First-principles data

Formula & Symmetry & Case & Theory & Theoretical energy band gap [eV] \\
\hline
Hf1 Te6 V1 Zr1 & P3m1 & +4.5% strain applied along the [1$\bar{1}$00] axis & PBE & 0.00 \\